Calculated properties

[GGA-PBEsol] ordered AlP0.25Sb0.75 (No. 115): E_f = -0.2 eV/atom
[HSE] AgLa2Y (P4mm) (remark: doubtful: it includes the strain energy of another functional's geometry): E_f = -0.1 eV/atom